Computed values

| compound | space group | theory | result |
|---|---|---|---|
| In5As3S3 | #25 | r2SCAN+rVV10 | hydrogenic acceptor binding energy 56.2 meV; effective Bohr radius of a hydrogenic acceptor 9.6 angstrom; ionisation energy of a hydrogen-like donor 9.5 meV; effective Bohr radius of a hydrogenic donor 60.7 angstrom; effective static dielectric constant seen by a point charge 12.5 |
| Ca6SnO8 | Fm-3m | r2SCAN, at 300 K with vibrations | vibrationally corrected r²SCAN volume at 300 K 14.58 Å³/atom |